Calculated properties

| compound | system | functional | remark | result |
|---|---|---|---|---|
| near-interfacial O_i defect in a heterostructure of a-Al2O3 on bixbyite In2O3(001) | 0.0 Å into the amorphous Al2O3 from interface 2, bonded to 1 Al + 1 In + 1 O at charge +2, bonded to 4 In at charge -2 | r2SCAN | one site in one model; not converged with the cell's size; the same calculation in HSE06 missed its lab check | Hubbard U of the defect level, U_eff, with q = +1 as the middle charge state 0.06 eV |
| low quartz (SiO2) | pair made of an oxygen self-interstitial and tin at the silicon position (O(i)–Sn(Si)), in its lowest form at each charge | HSE06 | the supercell may bias an open shell's anisotropy; not checked against measurements | lowest eigenvalue of the elastic dipole tensor in charge state +2, with the Fermi level at the VBM (positive for lattice expansion) -1.2 eV; elastic dipole tensor, middle principal component, q = +2, E_F at VBM, positive if the defect expands the lattice 5.0 eV; most positive principal value of the elastic dipole tensor for charge state +2, Fermi level pinned at the VBM (positive for an expansive defect) 8.0 eV |